Computed values

1. rutile tin(IV) oxide [P42/mnm], In_Sn–In_Sn pair, charge +1, spin 3/2, about C1 symmetry, nucleus: Sn with 6 O at 2.01 to 2.17 Å, 3.79 Å from the atom with the most spin: hybrid DFT (HSE06) (remark: a lower, rearranged state exists; a state with opposed spins is lower; the ground state is unsure; the isotropic part lacks core polarization) smallest-magnitude principal value of the ¹¹⁹Sn hyperfine tensor 34.4 MHz, principal ¹¹⁹Sn hyperfine coupling constant of intermediate magnitude 36.8 MHz, largest-magnitude principal value of the ¹¹⁹Sn hyperfine tensor 41.1 MHz